{"formula": "coherent epitaxial Ag film on Rh(111)", "xc": "rev-vdW-DF2", "remark": "the same calculation in r2SCAN+rVV10 missed its lab check on wetting", "energy per atom to add monolayer 1 from the unstrained bulk metal (negative if it wets) [eV]": -0.20, "energy per atom to add monolayer 2 from the unstrained bulk metal [eV]": 0.10, "energy per atom to add monolayer 3 from the unstrained bulk metal [eV]": 0.13, "change in surface energy from the first monolayer, against the bulk metal [J/m²]": -0.51, "binding energy per atom of the first monolayer against free atoms (positive if bound) [eV]": 2.97, "energy per atom to bury the first monolayer under the substrate's top layer [eV]": 0.76}
{"formula": "β-Si3N4(0001) surface with 6.0 NH2 and 6.0 NH groups per nm²", "case": "C atom (in CH5AlN; bonded to 3 H and Al) of the adsorbed product of the step N-AlMe2* + NH3 → N-AlMe(NH2)* + CH4 (earlier: AlMe3 monomer binds at N-H and loses Me as CH4), adsorbate coverage of 0.67 per nm²", "xc": "r2SCAN on r2SCAN+rVV10 geometries", "remark": "the product may have lower forms", "Bader charge of C (ground state) [e]": -0.57, "Bader charge of C (with the core hole, counting its charge) [e]": -1.31, "adsorbate's gain of Bader electrons with the core hole (which overstates the charge transfer)": 0.14}
{"formula": "a-InGaZnO4 (low density, 5.24 g/cc)", "case": "O atom (bonded to 1 Ga and 3 Zn; 3.41 Å from the defect) at an O vacancy (charge 0; the missing O was bonded to 2 Ga and 1 Zn; nearest metals Ga at 1.4 Å, Ga at 1.6 Å, Zn at 2.2 Å, Ga at 3.3 Å and In at 3.3 Å)", "xc": "HSE06 on r2SCAN geometries", "remark": "such values missed their lab check; a learned potential made the glass", "quadrupole coupling C_Q of ¹⁷O [MHz]": 2.34}
{"formula": "2H-AlN", "case": "interstitial carbon atom, spin-polarized, total moment 0 μB at charge state +2 and 1 μB at charge state +1, not the lowest-energy structure but a metastable one at charge state +2", "xc": "HISS", "remark": "one vibration describes it poorly; such values missed their lab check", "Huang Rhys factor (charge +2, from the geometry of charge +1)": 17, "effective phonon energy (charge +2, along the +2/+1 configuration coordinate) [meV]": 92, "Huang Rhys factor (charge +1, from the geometry of charge +2)": 16, "effective phonon energy (charge +1, along the +2/+1 configuration coordinate) [meV]": 98}
{"formula": "an isolated pair of neutral K and Hf atoms", "case": "lowest electronic state found, classical scattering by the repulsive part of the potential, K striking Hf at rest, by laboratory energy", "xc": "scalar-relativistic r2SCAN", "remark": "not checked against measurements", "nuclear stopping cross section (at 122 eV) [eV Å²]": 156, "nuclear stopping cross section (at 366 eV) [eV Å²]": 283, "nuclear stopping cross section (at 1219 eV) [eV Å²]": 504, "nuclear stopping cross section (at 3657 eV) [eV Å²]": 786}
{"formula": "Ga-doped wurtzite Al0.75Sc0.25N with Ga on 16.7% of cation sites", "case": "(0001) epitaxial film, -3% biaxial strain, alloy modeled by one Al28Sc12Ga8N48 SQS", "xc": "HSE06 on r2SCAN+rVV10 geometries", "remark": "this method missed its lab check", "theoretical band gap (counting any defect levels) [eV]": 4.84}
{"formula": "SiH adsorbed on Ru(0001) precovered with 11.8 F per nm²", "case": "1.02 nm² cell", "xc": "rev-vdW-DF2", "remark": "an adsorbed state may be short-lived", "shortest bond from adsorbate Si to surface Ru [Å]": 2.35, "Si-H bond length within the adsorbate [Å]": 1.49}
{"formula": "gaseous SnH3(NHMe)", "case": "name: trihydrido(methylamido)tin", "xc": "ωB97M-V//ωB97X-D3(BJ)", "remark": "the ion is at best metastable", "Sn 5p share of the extra electron's orbital in the relaxed anion [%]": 42, "N 2p share of the extra electron's orbital in the relaxed anion [%]": 19, "H 1s share of the extra electron's orbital in the relaxed anion [%]": 15, "Sn 5s share of the extra electron's orbital in the relaxed anion [%]": 15, "share of the extra electron's orbital in the relaxed anion that lies outside the free atoms' occupied shells [%]": 5, "root-mean-square radius of the extra electron's orbital in the relaxed anion [Å]": 2.3}